| Compound | Symmetry | Functional | Remark | Excess enthalpy over a mechanical mixture of Pm3̄m VCo and Pm3̄m VOs [meV per atom] |
|---|---|---|---|---|
| V₂CoOs | P4/mmm, no. 123 | HSE06 | doubtful: it includes the strain energy of another functional's geometry | -86.55 |